| crystal | space group | theory | volume of the MLFF-optimized structure without DFT optimization [Å^3/atom] | MLIP formation energy (MLIP-relaxed structure, no DFT relaxation) [eV/atom] | machine-learned force field energy above the hull of competing phases (MLFF-optimised geometry, not optimised by DFT) [meV per atom] |
|---|---|---|---|---|---|
| La$_{4}$Rh$_{3}$Se | R$\bar{3}$m | a learned potential, on a structure that the potential relaxed and DFT didn't | 25.92 | -1.031 | 59 |